crystal  system  functional  remark  result
monoclinic HfO<sub>2</sub>  Ca<sub>Hf</sub>-Sn<sub>Hf</sub>, charge -1, spin 1/2, about C1 symmetry, nucleus: O with 3 Hf at 2.05 to 2.13 Å, 4.93 Å from the atom with the most spin  HSE06 hybrid DFT  this charge is never the stable one; the sign means little, as η is near 1  ¹⁷O quadrupole coupling constant -0.71 MHz; η<sub>Q</sub> 0.98
m-ZrO<sub>2</sub>  W<sub>Zr</sub> center, charge 0, spin 1, about C1 symmetry, nucleus: O with 1 W at 2.15 Å and 3 Zr at 2.16 to 2.27 Å, 2.15 Å from the atom with the most spin  r2SCAN on HSE06 geometries  -  ¹⁷O quadrupole coupling constant -1.90 MHz; atomic spin population (Voronoi partitioning) 0.062 electrons
theta-Al<sub>2</sub>O<sub>3</sub>  Mg<sub>Al</sub>-N<sub>O</sub>, charge +1, spin 1/2, on the O site with 3 Al at a mean 1.83 Å and the Al site with 6 O at a mean 1.93 Å, about C1 symmetry, nucleus: O with 3 Al at 1.73 to 1.87 Å, 2.71 Å from the atom with the most spin  r2SCAN on HSE06 geometries  -  ¹⁷O quadrupole coupling constant 3.61 MHz; atomic spin population (Voronoi partitioning) 0.025 electrons